Computed values

crystal & space group & case & method & remark & result & expt. \\
\hline
CoPt & Pmma & (001) surface plane, d_slab = 4.6 Å & AM05 & - & density of states within about 0.2 eV of the Fermi level 1.230 states/eV per atom; spin polarisation near the Fermi level -68.47 %; largest spin moment on one atom 1.994 μB & - \\
B2 AuZn & Pm-3m & - & r²SCAN+D3(BJ) & - & density of states within about 0.4 eV of the Fermi level 0.229 states/eV per atom & - \\
NbTaSi2 & Amm2 & (010) surface, 6.5 Å film & DFT (PBE) & - & work function 4.0 eV & - \\
barium tin tetrafluoride & - & neutral Ba vacancy (V_Ba) in a sheet, 24 atoms/cell & DFT (PBEsol) & - & theoretical gap between filled and empty levels 0.000 eV & - \\
Bi4Sb2Te9 & C2/m & sheet, 1 layer & PBEsol+D3(BJ) & - & electron affinity 4.1 eV & - \\
NbN & - & (11-20) film, about 9 Å thick, with Hf for the outermost Nb & DFT (PBEsol) & - & work function 4.1 eV & - \\
Hf₃S₂Se₂Te₂ & - & P-for-Te substitution (P_Te) in a sheet, 1 out of 6 & MACE-MPA-0 (machine-learned potential) & - & substitution energy 0.6 eV & - \\
α-titanium & - & (0001) surface plane, d_slab = 4.6 Å & r2SCAN meta-GGA & - & density of states within about 0.2 eV of the Fermi level 2.017 states/eV per atom & - \\
CrB-type strontium monosilicide & Cmcm & (001) surface plane, d_slab = 6.1 Å & DFT (PBEsol) & doubtful: it includes the strain energy of another functional's geometry & surface energy 0.9 J/m2 & - \\
monoclinic zirconium oxide & - & (001) surface plane, d_slab = 5.3 Å & HSE06@PBE & - & electron affinity 2.5 eV & ZrO2 (phase not stated): electron affinity 2.07 eV \\
InGa₂As₃ & P3m1 & neutral As vacancy (V_As) (next to 1 Ga and 3 In), 24 atoms/cell & DFT (PBEsol) & doubtful: the moment doesn't fit the electron count, so bands are partly filled on this k-mesh & net spin moment of the cell 0.657 μB; largest spin moment on one atom 0.063 μB & - \\
Co & Fm-3m & (110) surface, 7.5 Å film & DFT (PBE) & - & surface energy 2.4 J/m2 & Co (Fm-3m): mean surface energy 2.282 J/m² (high temperature, near melting point) \\